Simulation summary

compound	space group	theory	remark	result
Ru3MnSr2Ge4	C2, #5	DFT (PBE)	-	net spin moment 0.00 Bohr magnetons per atom
Al3W2Ta3	P6_3/mcm, #193	DFT (PBE)	-	density 12.42 g/cm3; cohesive energy E_c 6.55 eV per atom; density of states at the Fermi level 0.77 per eV per atom
ScMoB3	Cmcm	DFT (r2SCAN)	-	net spin moment 0.00 Bohr magnetons per atom
Ru8B7P	C2, #5	DFT (r2SCAN)	-	mean atomic volume 10.5 Å³ per atom
MnTiB4	P6/mmm, #191	DFT (r2SCAN)	the magnetic order is undecided	maximum magnetic moment on an individual atom 3.19 μB; saturation magnetization 0.65 T; abs(P(E_F)) 35 %; energy advantage of parallel spin alignment over the best alternative arrangement 0.5 meV per magnetic atom
Zr6PtCd	Pm-3	DFT (r2SCAN)	-	ΔH_f -0.33 eV per atom
MnNiLi2O4	P2/c, #13	DFT (PBE)	-	maximum magnetic moment on an individual atom 2.39 μB; saturation magnetization 0.00 T; energy advantage of parallel spin alignment over the best alternative arrangement -39 meV per magnetic atom
Ag5V2Se8	P-42m	DFT (PBEsol)	-	ΔH_f -0.28 eV per atom
RuCrBa2O6	P6_3mc, #186	PBE+U	-	maximum magnetic moment on an individual atom 2.26 μB; saturation magnetization 0.00 T; energy advantage of parallel spin alignment over the best alternative arrangement -271 meV per magnetic atom
CaCdSi2O8H4	P1, #1	r2SCAN, on the structure from r2SCAN+rVV10	-	r2SCAN electronic dielectric constant ε_∞ 2.95
BiIn2Nd	P4/mmm, #123	r2SCAN+rVV10	4f levels left out	theoretical electronic band gap 0.00 eV
CoHgCs2Cl6	Fm-3m, #225	r2SCAN+rVV10	-	net spin moment 0.00 Bohr magnetons per atom